First-principles data

1. HgLi₂SiSe₄ in No. 121, (100) surface plane, slab thickness = 11.4 Å: HSE06 average nearest-neighbor distance ⟨d_NN⟩ 2.360 Å, slab thickness d between the centres of the outermost atoms 11.26 Å, smallest interatomic separation 2.235 Å
2. Al₄Co₅Fe in No. 123, (110) surface plane, slab thickness = 6.0 Å: PBEsol average nearest-neighbor distance ⟨d_NN⟩ 2.397 Å, slab thickness d between the centres of the outermost atoms 4.240 Å, smallest interatomic separation 2.338 Å
3. Rh in Fm-3m, (001) surface, 17.0 Å film: r2SCAN average nearest-neighbor distance ⟨d_NN⟩ 2.662 Å, slab thickness d between the centres of the outermost atoms 15.05 Å, smallest interatomic separation 2.631 Å
4. YNi2Ga in P63/mmc, (11-20) surface, 10.2 Å film: r2SCAN average nearest-neighbor distance ⟨d_NN⟩ 2.494 Å, slab thickness d between the centres of the outermost atoms 8.132 Å, smallest interatomic separation 2.365 Å
5. GeO₂ in No. 12, (100) surface plane, slab thickness = 13.7 Å: HSE06 average nearest-neighbor distance ⟨d_NN⟩ 1.856 Å, slab thickness d between the centres of the outermost atoms 13.10 Å, smallest interatomic separation 1.801 Å
6. wolframite TaInO₄, (001) surface plane, slab thickness = 10.3 Å: PBEsol average nearest-neighbor distance ⟨d_NN⟩ 1.940 Å, slab thickness d between the centres of the outermost atoms 9.473 Å, smallest interatomic separation 1.827 Å
7. ScInTe3 in Cmc21, sheet, 2 layers: r2SCAN+rVV10 average nearest-neighbor distance ⟨d_NN⟩ 2.806 Å, vertical height h between the lowest and highest atoms 19.26 Å, average interlayer spacing 10.92 Å
8. HfBa₂O₄ in No. 139, (001) surface plane, slab thickness = 6.7 Å: r2SCAN average nearest-neighbor distance ⟨d_NN⟩ 2.309 Å, slab thickness d between the centres of the outermost atoms 4.155 Å, smallest interatomic separation 2.078 Å
9. Cu₂LiKCl₄ in No. 23, (001) surface plane, slab thickness = 8.0 Å: HSE06 average nearest-neighbor distance ⟨d_NN⟩ 2.321 Å, slab thickness d between the centres of the outermost atoms 6.997 Å, smallest interatomic separation 2.135 Å
10. fergusonite LuNbO4 in C2/c, (110) surface, 4.7 Å film: HSE06 average nearest-neighbor distance ⟨d_NN⟩ 1.914 Å, slab thickness d between the centres of the outermost atoms 4.070 Å, smallest interatomic separation 1.805 Å
11. Fe₃Ge₂ in No. 166, (101̄1) surface plane, slab thickness = 12.5 Å: PBEsol average nearest-neighbor distance ⟨d_NN⟩ 2.412 Å, slab thickness d between the centres of the outermost atoms 11.66 Å, smallest interatomic separation 2.348 Å
12. SrIr2SnSb in P4/nmm, (100) surface, 4.4 Å film: r2SCAN average nearest-neighbor distance ⟨d_NN⟩ 2.687 Å, slab thickness d between the centres of the outermost atoms 3.291 Å, smallest interatomic separation 2.518 Å
13. TaRb₂F₂Br₄ in No. 12, (110) surface plane, slab thickness = 17.8 Å: r2SCAN average nearest-neighbor distance ⟨d_NN⟩ 2.477 Å, slab thickness d between the centres of the outermost atoms 15.61 Å, smallest interatomic separation 1.912 Å
14. In₂ZnS₄ in No. 160, atomically thin sheet, 2 monolayers: r2SCAN+D3(BJ) average nearest-neighbor distance ⟨d_NN⟩ 2.420 Å, vertical height h between the lowest and highest atoms 21.87 Å, average interlayer spacing 12.45 Å
15. AlYMg in No. 189, (101̄0) surface plane, slab thickness = 19.0 Å: r2SCAN average nearest-neighbor distance ⟨d_NN⟩ 2.944 Å, slab thickness d between the centres of the outermost atoms 17.89 Å, smallest interatomic separation 2.832 Å
16. Ag4Zn2Ga5 in C2/m, (001) surface, 18.9 Å film: r2SCAN average nearest-neighbor distance ⟨d_NN⟩ 2.696 Å, slab thickness d between the centres of the outermost atoms 18.00 Å, smallest interatomic separation 2.612 Å